compound; theory; energy referenced to the starting point [eV]
Si: the Si(001) surface with 1 Cl, 2 F and 1 H added, structure 577ece; PBEsol; -1.78
HfO2: monoclinic HfO2 with 1 Ag, 1 F and 1 H added, in charge state +2, structure 72155e; PBEsol; -0.27